antifluorite Li2Se, I on the Se site, 1 of 16 replaced by PBE (remark: doubtful) => net spin moment of the cell 0.185 μB, largest spin moment on one atom 0.002 μB
Bi2GeO5 (space group Cmc2_1, No. 36), neutral Bi monovacancy, calculated in a cell of 32 atoms by PBEsol => net spin moment of the cell 0.993 μB, largest spin moment on one atom 0.133 μB
β-N4Si3, C on the N site (site 1 of 2), 1 of 16 replaced by PBE => net spin moment of the cell 1 μB, largest spin moment on one atom 0.760 μB
ordered Cs0.5Rb0.5I (space group R-3m, No. 166), neutral I monovacancy, calculated in a cell of 28 atoms by PBE (remark: doubtful: the moment doesn't fit the electron count, so bands are partly filled on this k-mesh) => net spin moment of the cell 0.773 μB, largest spin moment on one atom 0.005 μB
Li2O6WZr (space group R3, No. 146), N on the O site (site 1 of 2), doped with 8.33% nitrogen by PBE => net spin moment of the cell 0.997 μB, largest spin moment on one atom 0.471 μB
zinc-blende SiGe (space group F-43m), As substituting for Ge, 12.5% As by PBEsol (remark: doubtful) => net spin moment of the cell 0.130 μB, largest spin moment on one atom 0.003 μB
calcite-type CMnO3, neutral Mn monovacancy, calculated in a cell of 40 atoms by LDA+U => net spin moment of the cell 3 μB, largest spin moment on one atom 4.613 μB
BiSb3Te6, Br on the Te site (site 1 of 6) in a sheet, 1 of 12 replaced by PBEsol (remark: doubtful) => net spin moment of the cell 0.333 μB, largest spin moment on one atom 0.022 μB
CaCrF4 (space group I4/mcm, No. 140), Cl on the F site, 1 of 16 replaced by r2SCAN => net spin moment of the cell 16 μB, largest spin moment on one atom 3.744 μB
Cu2GaO4Sc (space group P-3m1, No. 164), Hg on the Ga site, 1 of 4 replaced by LDA (remark: doubtful: the moment doesn't fit the electron count, so bands are partly filled on this k-mesh) => net spin moment of the cell 0.797 μB, largest spin moment on one atom 0.068 μB
4H-Se2Sn (space group P6_3mc, No. 186), In on the Sn site, -3% (0001) epitaxial strain, dopant fraction 1/8 by PBE+D3(BJ) (remark: doubtful) => net spin moment of the cell 0.195 μB, largest spin moment on one atom 0.020 μB
KLaTi2O6 (space group P4/mmm), neutral O vacancy (site 3 of 3), 40-atom cell by LDA (remark: doubtful) => net spin moment of the cell 0.499 μB, largest spin moment on one atom 0.048 μB
tetragonal ClOY, Zr on the Y site, 1 of 8 replaced by r2SCAN => net spin moment of the cell 1 μB, largest spin moment on one atom 0.638 μB
Hf2ZrSnO8 (space group Pmmm), neutral Hf vacancy (site 2 of 2), 24-atom cell by PW91 => net spin moment of the cell 4 μB, largest spin moment on one atom 0.453 μB
InNaO2 (space group R-3m, No. 166), neutral Na monovacancy, calculated in a cell of 28 atoms by PBEsol => net spin moment of the cell 1 μB, largest spin moment on one atom 0.084 μB
TiS3, neutral S vacancy (4-fold site) in a sheet, 32-atom cell by r2SCAN => net spin moment of the cell 1.992 μB, largest spin moment on one atom 0.286 μB
bixbyite In2O3, neutral In monovacancy (site 2 of 2), calculated in a cell of 40 atoms by mBJ => net spin moment of the cell 3 μB, largest spin moment on one atom 0.439 μB
Ge2Te5Y2 (space group P-3m1, No. 164), Al on the Ge site, 1 of 8 replaced by LDA (remark: doubtful) => net spin moment of the cell 0.335 μB, largest spin moment on one atom 0.102 μB
Ag2Ti3TeP6O24 (space group R3), neutral P vacancy (site 2 of 2), 36-atom cell by r2SCAN => net spin moment of the cell 1 μB, largest spin moment on one atom 0.360 μB
C (space group Fmmm, No. 69), N at a substitutional site, 1 of 48 replaced by rVV10 (remark: doubtful) => net spin moment of the cell 0.111 μB, largest spin moment on one atom 0.007 μB
TiPtSi (space group Pnma), As substituting for Si, 25% As by SCAN (remark: doubtful) => net spin moment of the cell 0.000 μB, largest spin moment on one atom 0.000 μB
ordered Mg0.4Zn0.6O (space group R3m, No. 160), N on the O site (site 4 of 5), doped with 20% nitrogen by r2SCAN (remark: doubtful: the moment doesn't fit the electron count, so bands are partly filled on this k-mesh) => net spin moment of the cell 0.532 μB, largest spin moment on one atom 0.326 μB
ordered Hf0.5Zr0.5SiO4 (space group I-4, No. 82), Ga on the Si site (site 1 of 2), 1 of 4 replaced by PBE => net spin moment of the cell 1 μB, largest spin moment on one atom 0.088 μB
LaNb2O8Y (space group C2, No. 5), Re on the Nb site (site 2 of 2), 1 of 4 replaced by r2SCAN => net spin moment of the cell 2 μB, largest spin moment on one atom 1.505 μB